BeCa3O4 (space group #121) by r2SCAN+D3(BJ) → lowest optical phonon at the zone centre (negative if imaginary) 154.1 cm⁻¹, mean electronic relative permittivity 3.465, long-wavelength refractive index (mean over directions) 1.861, birefringence (extraordinary less ordinary index) -0.035